formula	space group	case	functional	theoretical VBM–CBM gap [eV]	experiment
AgBe2C	P-3m1	-	r2SCAN	0.00	-
Sr2ThAs2Te	P-3m1	-	HSE06	1.12	-
cesium hexachlorobismuthate(III)	P42/m	-	r²SCAN+rVV10	4.35	-
La2(CN2)3	C2/m	-	HSE06	3.80	-
cubic magnesium germanide	-	start: HSE06	GW (G0W0 from HSE06)	0.82	band gap = 0.57 eV (0 K, indirect)
K4(SO4)Te	P3m1	-	HSE06	3.87	-
LuAuSe2	Pnma	-	HSE06	1.88	-
NbBO4	I41/amd	-	HSE06	4.30	-
LiCaCu2P2	P-3m1	-	r2SCAN	0.00	-
Na2Tl5	P4/mbm	-	r2SCAN	0.00	-
Cs2AlH3	P-3m1	-	HSEsol	0.93	-
cesium tetraiodomercurate(II)	Fd-3m	-	r²SCAN+rVV10	2.23	-